{"formula": "monoclinic GaAgTeS", "sg": "Cc", "xc": "r2SCAN+rVV10", "magnetic moment [μB per atom]": 0.0}
{"formula": "NiAs-type BaO", "xc": "DFT (r2SCAN)", "magnetic moment [μB per atom]": 0.0}
{"formula": "orthorhombic Ti₃HfN₄", "sg": "Cmmm", "xc": "r2SCAN+rVV10", "magnetic moment [μB per atom]": 0.0}
{"formula": "cubic Ta₇Cu₂₄PSe₃₂", "sg": "P-43m", "xc": "r2SCANh", "magnetic moment [μB per atom]": 0.0}
{"formula": "monoclinic CuI₃", "sg": "P2/c", "xc": "r2SCAN+rVV10", "magnetic moment [μB per atom]": 0.0}
{"formula": "trigonal Cu₂SrS₂", "sg": "P-3m1", "xc": "hybrid DFT (HSE06)", "magnetic moment [μB per atom]": 0.0}
{"formula": "cubic Al₃Co₃Si₄", "sg": "Im-3m", "xc": "DFT (r2SCAN)", "magnetic moment [μB per atom]": 0.0}
{"formula": "orthorhombic Ga₂Ta", "sg": "Cmcm", "xc": "DFT (r2SCAN)", "magnetic moment [μB per atom]": 0.0}
{"formula": "cubic In₃₁BiN₃₂", "sg": "Pm-3m", "xc": "r2SCANh", "magnetic moment [μB per atom]": 0.0}
{"formula": "orthorhombic CuIrLu", "sg": "Imma", "xc": "DFT (r2SCAN)", "magnetic moment [μB per atom]": 0.0}
{"formula": "orthorhombic CaGe₂O₅", "xc": "DFT (r2SCAN)", "magnetic moment [μB per atom]": 0.0}
{"formula": "triclinic Ti₁₆GaBi₇O₄₄", "sg": "P1", "xc": "r2SCANh", "magnetic moment [μB per atom]": 0.0}